Simulation summary

Within rev-vdW-DF2, MgGeO2 (space group C2/m) is found to have a directionally averaged hole effective mass (harmonic mean) of 0.691 m₀. TaLi2SbO6 (space group R3) was studied in PBEsol, where its cell volume per atom equals 10.4 Å³/atom. ZnPbSe2 (space group Cm) was studied in r2SCAN+rVV10, where its conduction-band effective mass equals 0.18 m₀. Within PBE, RuFe2Mn3As3 (space group Amm2) (uniaxial strain ε = -0.8% along [100]) is found to have a maximum first-shell Mn–neighbour separation r_max of 2.880 Å and an avg. transverse strain εT of 0.353 %. MgCaF4 (space group Cmcm) was studied in PBEsol (remark: doubtful: it includes the strain energy of another functional's geometry), where its E_f equals -3.64 eV/atom. ordered Ta0.6Nb0.4C (space group R-3m) (+1% equibiaxial strain in (0001)) was studied in PBE, where its cell volume per atom equals 11.4 Å³/atom. Within HSE06@PBE, ordered Cd0.375Zn0.625O (space group Amm2) (in the Mg3Zn5O8 lattice) is found to have a calculated energy gap of 1.87 eV. SnMnCsO4 (space group Pna2_1) was studied in r²SCAN, where its net magnetization equals 0.57 μB/atom. Within PBEsol, PtIrSi2 (space group Pmn2_1) (uniaxial strain ε = -1.5% along [010]) is found to have a maximum first-shell Pt–neighbour separation r_max of 2.994 Å and an avg. transverse strain εT of 0.404 %. Within PBE+D3(BJ), Hf5S6Se4 (space group Cm) (-2% biaxial strain in the (001) plane) is found to have a cell parameter a of 30.89 Å, a unit-cell edge length b of 3.577 Å, a c-axis length of 5.971 Å, a ρ of 7.051 g/cm^3, an average nearest-neighbor distance of 2.552 Å and a shortest Hf–neighbor distance in the first coordination shell of 2.515 Å. InAg3 (space group P-3m1) (-2.4% equibiaxial strain in (0001)) was studied in LAK, where its calculated energy gap equals 0.00 eV. NbSiC2 (space group P3m1) was studied in PET-MAD-S 1.6 (machine-learned potential), where its GH equals 102.7 GPa, its aggregate Young's modulus Y (VRH) equals 262.7 GPa, its second-order elastic constant C11 equals 348.8 GPa, its second-order elastic constant C12 equals 89.21 GPa, its second-order elastic constant C13 equals 126.9 GPa and its second-order elastic constant C33 equals 409.5 GPa. GeSi5C5Sn (space group R3) (-2% equibiaxial strain in (0001)) was studied in MS2, where its directionally averaged hole effective mass (harmonic mean) equals 0.613 m₀, its E_strained − E_unstrained equals 16.19 meV atom⁻¹ and its half-trace of the in-plane stress tensor (compression negative) equals -10.30 GPa. TaGe (space group F-43m) was studied in MACE-MPA-0 (machine-learned potential), where its cell volume per atom equals 24.2 Å³/atom. A two-dimensional (2D) nanosheet of As2S3 was studied in HSE06@PBE, where its EA equals 3.46 eV. AlGa4In3P8 (space group Pm) was studied in HSE06+D3(BJ)-ATM, where its calculated energy gap equals 1.87 eV.